Simulation summary

PBEsol with a finer k-mesh on r²SCAN+rVV10 geometries run on a shorted capacitor of polar (Pca21) Hf0.5Zr0.5O2 (001) between Mo(110) electrodes, 8 cation planes thick, ordered alloy, bcc Mo strained to fit the film, abrupt single-domain model, polarization counted from cubic fluorite, with 1/2 O added and 1/2 H added for each outermost cation at its top interface, polarized away from the top interface (remark: not checked against measurements; includes any change in the interface's reconstruction) finished: energy change from the stoichiometric interface (relative to O2 and H2 at 0 K, uncorrected) = -4.43 eV per OH added